DFT-r2SCAN predicts that NbGe6 (#14) has a theoretical band gap of 0.0 eV.

Experimentally, TiO2 (rutile, P42/mnm) has a shear modulus of 113.6 GPa (298 K) and a Young's modulus of 283 GPa (ceramic). DFT-r2SCAN predicts that TiO2 (#134) has a shear modulus of 11 GPa and a Young's modulus of 30 GPa.

r²SCAN+U predicts that LaTi15O24 (R-3) has a shear modulus of 68 GPa and a Young's modulus of 183 GPa.

DFT-r2SCAN predicts that Ti2Ge (#194) has a volume of 16 Å³ per atom.

DFT-r2SCAN predicts that Na2FeAlMo2O10 (#187) has a theoretical band gap of 0.4 eV.

DFT-r2SCAN predicts that MgAl2Se4 (#82) has a bulk modulus of 38 GPa.

DFT-r2SCAN predicts that TaRhCu (I4mm) has a net magnetic moment of 0.0 μB per atom.

DFT-r2SCAN gives BaAgZnO3 (#12) a formation energy of -1.5 eV per atom.

the RPA on the bulk modulus (on r²SCAN's orbitals) predicts that Cd3In2S6 (#146) has a bulk modulus by the RPA of 38 GPa.

DFT-r2SCAN predicts that Tl2MoO6 (#193) has a net magnetic moment of 0.0 μB per atom.

DFT-r2SCAN predicts that Sc2Be5C4 (#194) has a shear modulus of 176 GPa and a Young's modulus of 400 GPa.

r²SCAN+U gives Al2Ti3O5 (#15) a net magnetic moment of 0.0 μB per atom.